Computed values

H on the P site (H_{P}) in ordered InAs0.25P0.75 [P-43m, #215] (alloy with ordered site occupancies) was studied in r²SCAN+rVV10, where its shortest H–In bond length, q = +2 equals 2.02 Å, its displacement of H from the lattice site in charge state +2 equals 1.00 Å, its shortest H–In bond length, q = 0 equals 1.98 Å and its displacement of H from the lattice site in charge state 0 equals 1.33 Å.
Within DD-RSH-CAM, H on the N site (H_{N}) in ordered In0.125Al0.875N [Cm, #8] (ordered alloy, site 4b, coordination 3 Al + 1 In, mean host bond length 1.92 Å) is found to have a shortest H–In bond length, q = +2 of 1.99 Å, a displacement of H from the lattice site in charge state +2 of 0.10 Å, a shortest H–Al bond length, q = 0 of 1.66 Å, a displacement of H from the lattice site in charge state 0 of 1.31 Å, a shortest H–Al bond length, q = -1 of 1.66 Å and a displacement of H from the lattice site in charge state -1 of 1.44 Å.
H on the N site (H_{N}) in indium(III) nitride was studied in HSE06, where its shortest H–In bond length, q = +2 equals 2.25 Å and its displacement of H from the lattice site in charge state +2 equals 0.09 Å.